r2SCAN on HSE06 geometries run on baddeleyite-type HfO2, complex formed by Zr on the Hf site and Sc on the Hf site, charge +1, spin 1, about C1 symmetry, nucleus: Sc with 7 O at 2.11 to 2.21 Å, part of the defect, 2.16 Å from the atom with the most spin finished: net spin on the atom (in its Voronoi cell) = -0.018 electrons
r2SCAN on HSE06 geometries run on 4H-SiC [No. 186], Mo on the Si site, 4H polytype, charge +1, spin 1/2, on the quasi-cubic site of Si, about Cs symmetry, nucleus: Si with 4 C at 1.88 to 1.90 Å, 3.18 Å from the atom with the most spin, mean of 6 alike finished: net spin on the atom (in its Voronoi cell) = 0.016 electrons